* GaN (P63mc) with B on 6.25% of the Ga sites (2.7×10²¹ cm⁻³), periodic array of neutral dopants, at the undoped r2SCAN lattice, no spin-orbit coupling: HSE06 on r²SCAN geometries (remark: this method missed its lab check) theoretical doping-induced band gap change between the host-like band edges -0.163 eV